Simulation summary

At the DFT-r2SCAN level, Mg3PN (Pnma) shows a total magnetic moment per atom of 0.00 Bohr magnetons per atom.

According to DFT-HSE06, AlNbTe2Br5 (C2/m) has a calculated band gap Eg of 1.33 eV.

At the DFT-r2SCAN level, Sc3Si2 (P4/mbm) shows a V/N of 19.4 Å3/atom.

According to DFT-r2SCAN, RbNbTeO6 (Ima2) has a shear modulus of 79 GPa and a tensile modulus of 193 GPa.

According to RPBE, the (111) surface of Mg3Ni2Al (Fd-3m) has an adsorption energy of atomic chlorine at the GGA-RPBE level of -2.13 eV, a ΔE_OH* (RPBE) of -1.58 eV and a RPBE adsorption energy of Cl relative to that of OH of -0.55 eV.

According to a learned potential, on a structure that the potential relaxed and DFT didn't, TiClF3 (I41/a) has a volume after relaxation with a machine-learning interatomic potential instead of DFT of 17.03 Å3/atom, an E_f (MLIP energy and geometry, not DFT-relaxed) of -2.993 eV per atom and a machine-learned force field energy above the hull of competing phases (MLFF-optimised geometry, not optimised by DFT) of 42 meV per atom.

According to DFT-r2SCAN, the (100) surface of ZrMnNi4 (F-43m) has a work function Φ of 4.39 eV.

According to DFT-HSE06, AuTmS2 (Pnma) (remark: 4f levels left out) has a calculated direct gap Eg^dir of 3.00 eV.

At the DFT-r2SCAN level, NaZr8TaC8Bi2 (R-3m) shows a total magnetic moment per atom of 0.00 Bohr magnetons per atom.

At the DFT-HSE06 level, TeSO6 (C2/m) shows a calculated direct gap Eg^dir of 2.41 eV.

At the DFT-r2SCAN level, NiBaP (P63/mmc) shows a mass density of 5.71 g cm⁻³, an energy above the lowest-energy combination of other phases of 160 meV per atom, an E_coh per atom of 4.21 eV per atom and a D(EF) of 0.74 per eV per atom.

According to DFT-r2SCAN, Mo2SiSe2S4 (P21/c) has a shear modulus of 15 GPa and a tensile modulus of 37 GPa.

According to DFT-r2SCAN, the (10-10) surface of MgZn3O4 (P63mc) has a valence band maximum below the vacuum level of 6.16 eV.

According to r²SCAN+rVV10, MnSb10Te7 (P-3m1) has a total magnetic moment per atom of 0.00 Bohr magnetons per atom.

At the derived from HSE06, and from the study of doping limits (r²SCAN, against HSE06's band edges) level, RhTaO4 (I41md) shows an energy difference between the n-type and p-type doping limits of 0.95 eV.

According to r²SCAN+rVV10, AsSeBr (P21/c) has an E_form of -0.27 eV per atom.

At the DFT-r2SCAN level, HoCo2Ga (Pmma) shows a mass density of 9.07 g cm⁻³, an energy above the lowest-energy combination of other phases of 15 meV per atom and a D(EF) of 0.64 per eV per atom.

According to DFT-r2SCAN, RuTi2O6 (Pmma) has a total magnetic moment per atom of 0.01 Bohr magnetons per atom.

At the the study of doping limits (r²SCAN, against HSE06's band edges) level, CuZnGaO6S (Cc) shows an n-type pinning energy below the CBM of 1.45 eV.

According to r²SCAN+U, the (320) surface of Ge2MoO6 (P21/c) has a surface energy of 1.17 J m-2.

According to DFT-r2SCAN, SnNb2Ti4B10S2 (P-6m2) has an E_form of -0.99 eV per atom.

According to DFT-r2SCAN, NiCo2Y2Si (Cmcm) has a V/N of 15.6 Å3/atom.

At the DFT-HSE06 level, OsCa2O6 (P42/mnm) shows a calculated band gap Eg of 2.02 eV.

According to DFT-r2SCAN, Ni9Sr2B (P6/mmm) has a mass density of 7.29 g cm⁻³, an energy above the lowest-energy combination of other phases of 36 meV per atom, an E_coh per atom of 4.38 eV per atom and a D(EF) of 0.66 per eV per atom.